Simulation summary

When ordered BeTe₀.₅Se₀.₅ [P-4m2] is calculated with r2SCAN, the shear modulus is 48.5 GPa, the Young's modulus (Y) is 118 GPa, the transverse contraction ratio is 0.21, the density ρ is 4.69 g/cm³, the B is 67.7 GPa and the elastic anisotropy index Aᵁ is 0.33. When MnGaO₃ [Cmcm] is calculated with r²SCAN+U, the shear modulus is 79.3 GPa, the Young's modulus (Y) is 208 GPa, the transverse contraction ratio is 0.31, the density ρ is 5.46 g/cm³, the B is 183 GPa and the elastic anisotropy index Aᵁ is 0.62. When Sc5Fe [C2/m] is calculated with r2SCAN, the shear modulus is 35.0 GPa, the Young's modulus (Y) is 87.7 GPa, the transverse contraction ratio is 0.25, the density ρ is 3.56 g/cm³, the B is 59.0 GPa and the elastic anisotropy index Aᵁ is 0.31. When KTcCl₃ [C2/c] is calculated with r²SCAN+rVV10, the shear modulus is 11.5 GPa, the Young's modulus (Y) is 29.4 GPa, the transverse contraction ratio is 0.28, the density ρ is 3.29 g/cm³, the B is 20.6 GPa and the elastic anisotropy index Aᵁ is 2.3. We ran r²SCAN+rVV10 on LiNO₂·H₂O [P2₁/c] and found that its shear modulus is 9.7 GPa, its Young's modulus (Y) is 25.6 GPa, its transverse contraction ratio is 0.32, its density ρ is 1.72 g/cm³, its B is 20.4 GPa and its elastic anisotropy index Aᵁ is 4.8. Experiment gives LiNO2(H2O) (phase not stated) a density of 1.615 g/cm³ (273 K). We ran r²SCAN+rVV10 on Tl₄SnSe₃ [I4/mcm] and found that its shear modulus is 18.5 GPa, its Young's modulus (Y) is 48.0 GPa, its transverse contraction ratio is 0.30, its density ρ is 8.77 g/cm³, its B is 39.5 GPa and its elastic anisotropy index Aᵁ is 0.26. As measured, Tl4SnSe3 (P4/ncc) has a density of 8.43 g/cm³ (calculated from X-ray cell). When LaAuIn3 [I4mm] is calculated with r2SCAN, the shear modulus is 29.1 GPa, the Young's modulus (Y) is 76.9 GPa, the transverse contraction ratio is 0.32, the density ρ is 8.87 g/cm³, the B is 71.6 GPa and the elastic anisotropy index Aᵁ is 0.21. We ran r²SCAN+rVV10 on Ca₆TeSe₅ [C2/m] and found that its shear modulus is 35.1 GPa, its Young's modulus (Y) is 85.6 GPa, its transverse contraction ratio is 0.22, its density ρ is 3.94 g/cm³, its B is 51.2 GPa and its elastic anisotropy index Aᵁ is 0.40.